Calculated properties

wurtzite CoO(0001) with 5.7 bridging OH per nm² (a model of native cobalt oxide), reaction O-[C6H11]* + MoCl5 → O-MoCl4* + [C6H11]Cl* at a full inhibitor layer of 3-hexyne (bound by hexyne + H* → C6H11*; 2.8 per nm²), less one molecule per cell,, in-plane cell area 1.40 nm²; r2SCAN+rVV10 (remark: an unconfirmed saddle; its electronic state is in doubt); reacting C-Cl distance at the transition state 1.90 Å; reacting Mo-O distance at the transition state 1.94 Å; reacting C-O distance at the transition state 1.92 Å; reacting Mo-Cl distance at the transition state 2.61 Å